Calculated properties

compound, space group, system, functional, result, observed
hcp ruthenium, -, +1.5% (10-10) biaxial strain, r2SCAN, lattice constant c 4.327 Å; density 12.14 g/cm³; mean distance to the nearest neighbour 2.666 Å; shortest distance from Ru to its first shell of neighbours 2.666 Å; longest distance from Ru to its first shell of neighbours 2.749 Å; strain normal to the (10-10) plane -0.899 %, "unstrained Ru (hcp, P63/mmc): a = 2.706, c = 4.282 Å (293 K); unstrained Ru (hexagonal, P63/mmc): density = 12.41 g/cm³ (293 K)"
Y2GeSnO7, Cm, -0.75% (010) biaxial strain, PET-OMat-S (machine-learned potential), "energy relative to the unstrained cell 0.866 meV/atom; mean in-plane stress, positive in tension -1.198 GPa", -
CuZr, Pm-3m, -1% uniaxial strain along [110], LAK, density of states within about 0.2 eV of the Fermi level 1.453 states/eV per atom; mean Fermi velocity 2.744 10⁵ m/s, -
TaSe4, P4/mcc, -, HSEsol, calculated band gap 0.00 eV, -